First-principles data

PBEsol ΔSCF on r²SCAN+rVV10 geometries run on adsorbate-free β-Ga2O3(010), surface O atom (bonded to 2 Ga, and to Hf of the adsorbate; 0.1 Å below the adsorbate-free surface's top heavy atom) beside intact adsorbed HfCl4, coverage 0.73 per nm² (remark: its lab check passed, but had no case like this; the surface is metastable, as it has a lower form; at best metastable, as a reacted form is lower; a bond of the surface opens) finished: O 1s core ionization energy (relative to the vacuum level of the surface with no adsorbate, calibrated using one experimental peak) = 536.84 eV, XPS chemical shift of O 1s from the substrate component = 0.42 eV
PBE0-D3(BJ)/SMD//B3LYP-D4 with no outer waters run on the aqueous conversion of [Sn(C6H4O7)(H2O)]²⁻ (distorted seesaw, singlet, ligand bound by 1 alcohol O and 2 carboxyl O) to [Sn(C6H4O7)(H2O)]²⁻ (trigonal pyramidal, singlet, ligand bound by 1 alcohol O and 1 carboxyl O), ligand, in any protonation state: citrate (remark: not checked against measurements) finished: standard Gibbs free energy change at 25 °C = 28.3 kJ/mol
LAK on r²SCAN geometries run on amorphous In-Ga-Zn oxide (In:Ga:Zn = 2:1:2), In atom (bonded to 6 O; 3.98 Å from the defect) at an O vacancy (charge +2; the missing O was bonded to 2 In, 1 Ga and 1 Zn; nearest metals Ga at 1.6 Å, Zn at 2.1 Å, In at 2.6 Å, In at 2.8 Å and Zn at 3.4 Å) (remark: such values missed their lab check, which had only other elements; a learned potential made the glass) finished: indium-115 quadrupolar coupling C_Q = -188 MHz
LC-ωPBE-D3(BJ)/SMD//B3LYP-D4 run on attack of H3PO4(aq) that breaks the Si–N bond of Si(NH2)2(OH)-NHSiH3 (a cluster representing silicon nitride), 4 further explicit waters, etchant at 1 mol/L, associative path (remark: this method missed its lab check) finished: free energy of the adduct INT4 relative to the isolated reactants at 25 °C = -52.5 kJ/mol, Gibbs free energy of the fifth transition state (2 H transfers) relative to the separated reactants at 25 °C = -40.7 kJ/mol, relative Gibbs energy of intermediate 5 (adduct, 25 °C, separated reactants = 0) = -88.3 kJ/mol, free energy of the sixth transition state (Si-N bond breaking) relative to the isolated reactants at 25 °C = -57.3 kJ/mol, Gibbs free energy change from the separated reactants to the product complex at 25 °C = -105.2 kJ/mol
harmonic transition-state theory on RPBE//rev-vdW-DF2 run on the reaction Si3H8* → SiH3SiHSiH3* + H* on Ni/Si-terminated NiSi(111) precovered with 1.9 acac per nm², 1.54 nm² cell, acac: acetylacetonate (remark: an adsorbed state may be short-lived; the reactant is unbound in this method, so this means little) finished: log10 k_fwd (s⁻¹) at 200 °C = 8.5, log10 k_fwd (s⁻¹) at 300 °C = 9.2, log10 k_fwd (s⁻¹) at 400 °C = 9.7
r²SCAN run on a-InGaZnO (In:Ga:Zn = 1:4:1), O atom (of a hydroxyl; neighbours Zn at 1.99 Å (which has 4 O), Ga at 2.04 Å (5 O), Zn at 2.17 Å (4 O); H at 0.983 Å; 0.98 Å from the defect) at an O vacancy holding two H (charge +2; as one H on metal and a hydroxyl; the missing O was bonded to 1 In, 1 Ga and 1 Zn; nearest metals Ga at 2.1 Å, Zn at 2.2 Å, In at 2.7 Å, Ga at 2.8 Å and Zn at 3.1 Å) (remark: such values missed their lab check; a learned potential made the glass) finished: ¹⁷O C_Q = -5.01 MHz, EFG asymmetry parameter η = 0.73
RPBE//rev-vdW-DF2 run on MoOF4* → MoOF3* + F* on Mo(110) precovered with 10.7 Si/nm², 1.12 nm² cell finished: activation energy (Ea) relative to the adsorbed reactant state = 0.14 eV, apparent activation energy relative to the gas-phase reactant = -0.09 eV
r²SCAN run on amorphous In-Ga oxide (In:Ga = 2:1), O atom (bonded to 2 In and 2 Ga; 3.07 Å from the defect) at an O vacancy (charge 0; the missing O was bonded to 4 In; nearest metals In at 1.8 Å, In at 2.1 Å, In at 2.3 Å, In at 2.7 Å and Ga at 3.7 Å) (remark: not checked against measurements; a learned potential made the glass; with the core hole its sign may differ) finished: O 1s binding energy shift in the initial-state approximation, relative to the O mean in the pristine film = 0.32 eV, O 1s BE shift (initial state only, same atom, defective minus pristine) = -0.03 eV
PBEsol on r²SCAN geometries run on Ti2AlN in P63/mmc, Ga migration by the vacancy mechanism, on Al's site, paired with a vacancy of Al (remark: not checked against measurements) finished: binding energy of the solute–vacancy pair (positive values mean binding) = 0.06 eV
HSE run on diamond cubic Si in Fd-3m, #227, Sb–Cl complex (Sb_Si–Cl_i), in its lowest form at each charge finished: lowest principal value of the force dipole tensor at defect charge q = 0 (positive when it dilates the crystal) = 11.4 eV, median of the three elastic dipole tensor eigenvalues for the defect with charge 0 (positive when the crystal tends to expand) = 12.7 eV, largest principal value of the elastic dipole tensor in charge state 0 (positive for lattice expansion) = 29.3 eV
r²SCAN+rVV10 with HSE06 band edges + a polaron self-interaction correction run on tetragonal ordered AlSb0.5As0.5 in P-4m2, #115, Zr incorporated on the Al sublattice, an ordered alloy (remark: spin-orbit coupling matters here, and is left out; less sure for a partly filled d or f shell; this method missed its lab check) finished: trap level Et − Ev (+/0) = 0.98 eV, trap depth Ec − Et (+/0) = 0.35 eV
r²SCAN+rVV10 run on Si_Hf at the 180° domain wall on (010) in polar orthorhombic HfO2 (space group Pca2_1), with the tetragonal pattern kept and the polar layers in register, at -2% biaxial strain across the polar axis, charge 0, defect at (0, 0, 0) of the non-polar parent's cell, one defect per 52 Å² of wall, wall moving with oxygen staying in its cation tetrahedron (remark: not checked against measurements) finished: total barrier to moving the same area of domain wall with no defect present = 0.163 eV
GGA-PBEsol run on interphase-boundary diffusion of Cl along coincidence-matched Rh(111)/N-terminated WC-prototype TaN(0001), matched at 16:13 surface cells, rotated by 13.9°, TaN strained by 1.5% and 1.5% (remark: the same calculation in r2SCAN missed its lab check; an idealized interface) finished: excess energy of Cl on a substitutional site over the most favorable Cl configuration there = 0.00 eV, ΔE(Cl_Rh–V_Rh) vs. the lowest-energy Cl configuration there = 0.06 eV
r²SCAN run on alpha-Al2O3, Ca–Cu complex (Ca_Al–Cu_i), charge 0, atom: Al with 6 O at 1.80 to 2.14 Å and 1 Cu at 2.17 Å, 2.2 Å from the defect finished: QTAIM atomic charge of Al in the ground state = 2.48 e, Δq_Bader(Al) relative to the pristine bulk = -0.04 e
HSE run on alpha-quartz GeO2, F–Y complex (F_O–Y_Ge), charge +1, spin 1/2, about C1 symmetry, nucleus: O with 1 Ge at 1.71 Å and 1 Y at 2.05 Å, 2.85 Å from the atom with the most spin finished: smallest-magnitude principal value of the ¹⁷O hyperfine tensor = -3.09 MHz, ¹⁷O A-tensor eigenvalue of intermediate magnitude = -3.22 MHz, ¹⁷O HFC principal value Aii (greatest in magnitude) = -20.9 MHz, A_iso^core(¹⁷O) = 4.78 MHz
r²SCAN+rVV10 run on α-cristobalite SiO2(101) with 4.9 single silanols per nm², reaction O-Co(EtCp)* + H2O → O-Co(OH)* + EtCpH (co-reactant's ligand exchange; following O-H* + Co(EtCp)2 → O-Co(EtCp)* + EtCpH; the grafted Co is bonded to one O and one OH of the surface), 1.63 nm² cell (remark: this method missed its lab check on barriers; a spin crossing wasn't calculated; its electronic state is in doubt) finished: Ea from the adsorbed state = 1.00 eV, overall activation energy, largest rise from any state to a later one, with desorption included = 1.58 eV
PBEsol on HSE06 geometries run on SiO2 on the polar planes of SiC (4H polytype, model 4), regular C-C bond with added 2 F (charge 0; 0.4 Å into the 4H-SiC from the interface at the Si face (0001) of 4H-SiC; nearest its centre are C at 1.2 Å, C at 1.2 Å and F at 1.3 Å) in a stack (remark: atoms' shifts narrowly missed their lab check; one small model of the interface; a bond of the stack has broken; the named bond stays whole, and another breaks) finished: change in initial-state C 1s binding energy caused by the defect at one atom 3.7 Å from its centre = -0.13 eV, change in initial-state Si 2p binding energy caused by the defect at one atom 3.8 Å from its centre = 0.02 eV, change in initial-state O 1s binding energy caused by the defect at one atom 3.8 Å from its centre = -0.18 eV, change in initial-state Si 2p binding energy caused by the defect at one atom 3.9 Å from its centre = -0.06 eV, change in initial-state C 1s binding energy caused by the defect at one atom 4.0 Å from its centre = 0.03 eV, change in initial-state Si 2p binding energy caused by the defect at one atom 4.1 Å from its centre = -0.14 eV
r²SCAN+rVV10 run on free-standing Hf0.5Zr0.5O2 slab (parent phase: tetragonal P42/nmc, orientation: (101), cation layers: 6), indexed on a 3.6 × 3.6 × 5.2 Å cell, Hf and Zr in alternate planes, with 2 H2O taken up on each face, doped with 2 Y for Hf and 1 O vacancy per 45 Å² cell, dopants in the middle layers (remark: not checked against measurements) finished: avg. effective CN of Y = 7.3, mean Y bond distance = 2.323 Å, mean net atomic charge of Y from Bader analysis = 2.26 e, minimum distance between yttrium atoms = 3.56 Å, minimum Y–oxygen vacancy separation = 3.97 Å, mean per-bond change in bond vector at large distances from the dopants = 0.11 Å
RPBE on r²SCAN geometries run on WC in P-6m2, In migration by the vacancy mechanism, on C's site, paired with a vacancy of C (remark: not checked against measurements) finished: binding energy of the solute–vacancy pair (positive values mean binding) = 0.52 eV
rev-vdW-DF2//r²SCAN+rVV10 run on (01-12) GaF3 at the fivefold site, reaction Ga* + CO(g) → Ga(CO)* at a top Ga atom (originally bonded to 5 F), 2.01 nm² cell (remark: not checked against measurements) finished: reaction energy of ligand uptake = -0.82 eV
HSE06 on r²SCAN geometries run on amorphous Ga-Zn-O with Ga:Zn = 1:5, O atom (bonded to 4 Zn at 1.90 to 2.10 Å), defect-free, quenched sample 4 (remark: such values missed their lab check; a learned potential made the glass) finished: ¹⁷O C_Q = 2.70 MHz
PBEsol on r²SCAN geometries run on fluorinated monoclinic HfO2(-111) with 18.3 × 10¹⁴ F atoms/cm², one impact of a neutral 50 eV Ar atom, incident along the normal, aimed at a point 0.1 Å from the middle of the widest gap between the top atoms, on a line that passes 1.73 Å from F 1.0 Å above the top and 1.85 Å from F 0.3 Å above the top, slab at 0 K (remark: not checked against measurements; one trajectory, not a mean) finished: E(relaxed slab) + E(departed species at rest) − E(initial slab) − E(free projectile) = 1.94 eV
ωB97M-V/SMD//B3LYP-D4 run on wet-etch step in which HF2⁻(aq) breaks the Si-Si bond of Si(SiH3)(SnH3)(OH)-SiH3 (cluster model of SiGeSn), 3 further explicit waters, etchant at 1 mol/L, associative path (remark: this method missed its lab check; no saddle was found, so a constrained structure stands in for it) finished: relative electronic energy of TS2 (Si–Si scission, separated reactants = 0) = -0.6 kJ/mol
PBEsol on r²SCAN+rVV10 geometries run on a shorted capacitor of polar (Pca21) Hf0.5Zr0.5O2 (001) between RuAl(110) electrodes, 8 cation planes thick, ordered alloy, CsCl-type RuAl strained to fit the film, abrupt single-domain model, polarization counted from cubic fluorite, with 1/2 F added for each outermost cation at its top interface, at the bottom electrode (remark: the same calculation in r2SCAN+rVV10 missed its lab check; includes any change in the interface's bonding) finished: ΔφBn on switching P from pointing toward the electrode to pointing away from it = -0.02 eV
collision-limit rate theory on r²SCAN-D4//ωB97X-D3(BJ) run on the gas-phase protolysis Rh(OH)Cl2 + H2O → Rh(OH)2Cl + HCl (remark: the same calculation in ωB97M-V missed its lab check on rates; no saddle was found, and the real rate may be far lower; a ground state's spin is unsure) finished: upper bound on log10 k_HPL at 100 °C (k in cm³/molecule/s) = -16.1, upper bound on log10 k_HPL at 200 °C (k in cm³/molecule/s) = -14.7, upper bound on log10 k_HPL at 300 °C (k in cm³/molecule/s) = -13.8, upper bound on log10 k_HPL at 400 °C (k in cm³/molecule/s) = -13.1
DD-r²SCAN run on 4H-SiC, Ge–vacancy complex (Ge_Si–V_C), on the hexagonal site of Si and the quasi-cubic site of C, net spin 0 μB at charge +2 and 1 μB at charge +1 (remark: such values missed their lab check) finished: spectral width of the emission at T = 0 K (h⁺ capture, initial q = +1) = 0.40 eV
HSE run on H_i near a-Al2O3 on β-Ga2O3(-201), 4.2 Å into the amorphous Al2O3 from interface 2, bonded to 1 O at charge +1, bonded to 2 Al at charge -1 (remark: one site in one model) finished: net spin moment of the cell at charge +1 = 0.00 μB, d(H–O), shortest bond of the H atom, q = +1 = 0.971 Å, net atomic charge on the H atom from IAO population analysis, charge state +1 = 0.41 e
RPBE//rev-vdW-DF2 run on reaction Ru(chd)(CO)3* → Ru(CO)3* + chd* on Al-terminated RuAl(100) precovered with 22.3 Ru per nm², 1.61 nm² cell, chd: 1,3-cyclohexadiene (remark: the barrier may be too high, as the path starts above the reactants' lowest state; the program warned about an electronic state; the search may have missed a lower arrangement of the layer) finished: apparent activation energy relative to the gas-phase reactant = -2.28 eV
LAK on r²SCAN geometries run on amorphous In-Ga-Zn oxide (In:Ga:Zn = 2:1:1), O atom (neighbours Ga at 1.96 Å (which has 5 O), Zn at 1.98 Å (4 O), Zn at 2.13 Å (5 O), In at 2.14 Å (6 O); 2.62 Å from the defect) at interstitial H (charge -1; as H on metal; nearest metals Ga at 1.6 Å, In at 2.6 Å, Ga at 2.7 Å, Zn at 2.7 Å and Ga at 2.8 Å) (remark: such values missed their lab check; a learned potential made the glass; usually not the lowest form at this charge) finished: ¹⁷O C_Q = 2.49 MHz, EFG asymmetry parameter η = 0.54
r²SCAN+rVV10 run on bare Ir(111) surface, band of the antisymmetric deformation of CH3 bonded to Ir (mixed with the antisymmetric deformation of CH3 bonded to Ga; 2 modes per cell) at the reacting site after the step GaMe3 → GaMe2* + Me*, 1.0 nm² cell (remark: not checked against measurements; the product may have lower forms) finished: infrared intensity I⊥ (per cell, field perpendicular to the surface plane) = 0.3 km/mol
HSE run on baddeleyite (ZrO2), Cu incorporated on the Zr sublattice, net spin 1 μB at charge -2 and 0 μB at charge -3 (remark: such barriers missed their lab check, and real ones can be far lower) finished: classical electron trapping barrier from configuration-coordinate potential energy curves, defect charge -2 before capture = 0.00 eV, Marcus activation energy for electron capture by the defect in charge state -2 = 0.00 eV
HSE run on all-amorphous HfO2-on-Al2O3 stack, Hf atom (bonded to 6 O at 2.05 to 2.26 Å; 2.6 Å from the defect's centre; 3.4 Å into the amorphous HfO2 from the interface) at an O vacancy (charge 0; 5.1 Å into the amorphous HfO2 from the interface) in a stack (remark: one small model of the interface) finished: net charge on Hf from ground-state IAO population analysis = 1.36 e